## Langmuir–Hinshelwood step MoO$_2$I$_2$* + Zn* → MoO$_2$I* + ZnI* on the (110) surface of Mo precovered with 14.3 Zn per nm², supercell area of 1.12 nm²
harmonic transition-state theory on RPBE//rev-vdW-DF2 results
remark: an adsorbed state may be short-lived; it may split as it lands; no saddle, as the path falls straight to the products; may be too fast, as any rise to the separated fragments isn't counted
log10 of the forward rate constant in s⁻¹ (200 °C, per site at unit coverages): 13.0
log10 of the forward rate constant in s⁻¹ (300 °C, per site at unit coverages): 13.1
log10 of the forward rate constant in s⁻¹ (400 °C, per site at unit coverages): 13.1

## the reaction Ir(C2H4)2(acac)* → Ir(CH3C(O)CC(CH3)O)(C2H4)2* + H* on Ir(111) precovered with 5.0 C2H5 per nm², 1.61 nm² cell, acac: acetylacetonate
harmonic transition-state theory on r²SCAN+rVV10//rev-vdW-DF2 results
remark: the same calculation in rev-vdW-DF2 missed its lab check on clean surfaces' barriers; the barrier may be far too high, as the top wasn't joined to the reactant; no saddle, as the path falls straight to the products; may be too fast, as any rise to the separated fragments isn't counted
log10 of the forward rate constant in s⁻¹ (200 °C): -9.4
log10 of the forward rate constant in s⁻¹ (300 °C): -6.1
log10 of the forward rate constant in s⁻¹ (400 °C): -3.7

## reaction Rh(EtCp)(CO)2* → Rh(EtCp)(CO)* + CO* on Rh(111) precovered with 7.6 CO per nm², supercell area of 1.57 nm²
harmonic transition-state theory on RPBE//rev-vdW-DF2 results
remark: may be too fast, as any rise to the separated fragments isn't counted
log10 of the forward rate constant in s⁻¹ (200 °C): 11.9
log10 of the forward rate constant in s⁻¹ (300 °C): 12.1
log10 of the forward rate constant in s⁻¹ (400 °C): 12.2

## *MoO$_2$Cl$_2$ + *H → *MoO$_2$Cl + *HCl on tetragonal MoSi$_2$(112), Si-terminated, with 7.3 H/nm² preadsorbed, supercell area of 1.24 nm²
harmonic transition-state theory on RPBE//rev-vdW-DF2 results
remark: the surface itself rearranges; the layer rearranges into a higher form than its reference, and a lower one may exist; an adsorbed state may be short-lived; it may split as it lands; the barrier may be far too high, as the path may not begin at the reactant's lowest pose; may be too fast, as any rise to the separated fragments isn't counted
log10 of the forward rate constant in s⁻¹ (200 °C, per site at unit coverages): -16.5
log10 of the forward rate constant in s⁻¹ (300 °C, per site at unit coverages): -11.2
log10 of the forward rate constant in s⁻¹ (400 °C, per site at unit coverages): -7.4

## elementary step BH$_2$N(C(CH$_3$)(NCH$_3$))(CH$_3$)* → BH$_2$* + Me-amd* on the (10$\bar{1}$5) surface of ruthenium, Me-amd: N,N'-dimethylacetamidinate
harmonic transition-state theory on RPBE//rev-vdW-DF2 results
remark: a lower, chelated state may have been missed
log10 of the forward rate constant in s⁻¹ (200 °C): 9.6
log10 of the forward rate constant in s⁻¹ (300 °C): 10.3
log10 of the forward rate constant in s⁻¹ (400 °C): 10.9

## reaction Ni(tmeda)Cl* + AlH(CH3)2Cl* → Ni(tmeda)(CH3)Cl* + AlH(CH3)Cl* on Al-terminated Ni2Al3(10-11), tmeda: tetramethylethylenediamine
harmonic transition-state theory on rev-vdW-DF2 results
remark: this method missed its lab check on barriers; the barrier may be far too high, as the path may not begin at the reactant's lowest pose
log10 of the forward rate constant in s⁻¹ (200 °C, per site at unit coverages): -6.5
log10 of the forward rate constant in s⁻¹ (300 °C, per site at unit coverages): -3.1
log10 of the forward rate constant in s⁻¹ (400 °C, per site at unit coverages): -0.7

## the reaction CH4* → CH3* + H* on Al/Sc-terminated Al3Sc(111) precovered with 8.6 CH3 per nm², 1.16 nm² cell
harmonic transition-state theory on rev-vdW-DF2 results
remark: this method missed its lab check on clean surfaces' barriers
log10 of the forward rate constant in s⁻¹ (200 °C): -9.8
log10 of the forward rate constant in s⁻¹ (300 °C): -6.4
log10 of the forward rate constant in s⁻¹ (400 °C): -3.9
log10 of the backward rate constant in s⁻¹ (300 °C, per site at unit coverages): 4.1
log10 of the reaction probability per collision from the gas (300 °C, if the layer doesn't block it): -17.8